Computed values

SnNb(PO<sub>4</sub>)<sub>2</sub> (C2/m) | r2SCAN meta-GGA | n(Sn 5s) per atom summed over filled states: 1.9 | VBM-referenced center of mass of the occupied Sn 5s partial DOS: -5.42 eV | n(Sn 5p) per atom summed over filled states: 0.8 | VBM-referenced center of mass of the occupied Sn 5p partial DOS: -6.20 eV | n(Nb 4d) per atom summed over filled states: 2.8 | VBM-referenced center of mass of the occupied Nb 4d partial DOS: -5.14 eV
CsAgZnI<sub>4</sub> (P2<sub>1</sub>/m) | r2SCAN+rVV10 | n(I 5p) per atom summed over filled states: 5.6 | VBM-referenced center of mass of the occupied I 5p partial DOS: -1.78 eV
TlPm(SeO<sub>4</sub>)<sub>2</sub> (C2/m) | r2SCAN meta-GGA | n(Se 4p) per atom summed over filled states: 1.4 | VBM-referenced center of mass of the occupied Se 4p partial DOS: -5.30 eV | n(O 2p) per atom summed over filled states: 4.8 | VBM-referenced center of mass of the occupied O 2p partial DOS: -2.16 eV
RbBaTaS<sub>4</sub> (P2<sub>1</sub>/m) | r2SCAN+rVV10 | n(Rb 4p) per atom summed over filled states: 6.0 | VBM-referenced center of mass of the occupied Rb 4p partial DOS: -9.69 eV | n(Ba 5p) per atom summed over filled states: 6.0 | VBM-referenced center of mass of the occupied Ba 5p partial DOS: -11.75 eV | n(Ta 5d) per atom summed over filled states: 3.7 | n(S 3p) per atom summed over filled states: 4.8